monoclinic BiV₂O₆ in P2₁/m, No. 11 was studied in r²SCAN, where its net magnetic moment μ equals 0.11 μB/atom. monoclinic Mo₂SiO₅ in P2₁/c, No. 14 was studied in r²SCAN, where its ρ_calc equals 5.96 g/cm3, its ΔE vs. competing phases equals 55 meV atom⁻¹ and its cohesive energy equals 6.03 eV/atom. Li2CaMgAs2 in F-43m was studied in HSE, where its E_form equals -0.93 eV/atom. Within GGA-PBEsol, CaFeN in P42/mmc is found to have a net magnetic moment μ of 0.00 μB/atom. Within r2SCAN+rVV10, Al2BiSb in P-4m2 is found to have a V/N of 30.5 Å^3/atom. monoclinic Li₃C₂Br in Cm, No. 8 was studied in AFQMC on cohesion (against r2SCAN), where its AFQMC correction to the cohesive energy equals 0.06 eV/atom. tetragonal TiVNi₄Zn₂Sb₄ in P4̄2m, No. 111 was studied in r²SCAN, where its ρ_calc equals 7.73 g/cm3, its ΔE vs. competing phases equals 12 meV atom⁻¹, its cohesive energy equals 3.78 eV/atom and its DOS at E_F equals 0.47 per eV per atom. trigonal Hf₂Ta₂B₂C₃ in P3̄m1, No. 164 was studied in the RPA on the rivals' mixture (on r2SCAN's orbitals), where its energy relative to the competing phase assemblage in the random-phase approximation equals 20 meV atom⁻¹. Within r2SCAN+U, tetragonal BaSrCu₂O₄ in P4₂/nnm, No. 134 is found to have a net magnetic moment μ of 0.00 μB/atom. orthorhombic Fe₂CO₂F₆ in Ima2, No. 46 was studied in r2SCAN+rVV10, where its E_form equals -2.25 eV/atom. orthorhombic ErMo₃ in Pmc2₁, No. 26 was studied in r²SCAN, where its V/N equals 19.0 Å^3/atom. monoclinic Y₂TiO₅ in C2/m, No. 12 was studied in r²SCAN, where its E_form equals -3.73 eV/atom. Within r²SCAN, hexagonal Cr₄B in P6₃mc, No. 186 is found to have a ρ_calc of 6.34 g/cm3, a ΔE vs. competing phases of 328 meV atom⁻¹ and a cohesive energy of 3.87 eV/atom. Experiment gives Cr4B (Fddd) a density of 6.279 g/cm³ (X-ray density). Within r2SCAN+U, monoclinic BaCaTiF₇ in P2₁/c, No. 14 (remark: the magnetic order is undecided) is found to have a maximum on-site magnetic moment of 0.70 μB, a magnetization of 0.08 T and a FM stabilisation energy against the most favourable competing order of 0.0 meV per magnetic atom. orthorhombic CsAgI₂ in Cmc2₁, No. 36 was studied in r²SCAN, where its V/N equals 42.2 Å^3/atom. orthorhombic AlSi₆ in Amm2, No. 38 was studied in r²SCAN, where its ρ_calc equals 2.37 g/cm3, its ΔE vs. competing phases equals 32 meV atom⁻¹, its cohesive energy equals 4.48 eV/atom and its DOS at E_F equals 0.07 per eV per atom.